Computed values

Formula; Case; Functional; Remark; Estimated outward kinetic energy of the ejected GeF2 after a recoil of 3.928 eV [eV]; Estimated outward kinetic energy of the ejected GeF2 after a recoil of 4.144 eV [eV]
HF/Ge(100) at a coverage of 6.3 HF per nm² (starting from the clean p(2×2) buckled-dimer surface); recoil ejection of GeF2 from the surface, COM kick to GeF2 along the outward normal, 2 Ge-Ge bonds to slab, group's Ge at depth 3.38 Å from topmost atom, A_cell = 1.28 nm², T = 0 K; r2SCAN molecular dynamics; not checked against measurements; 0.07; 0.43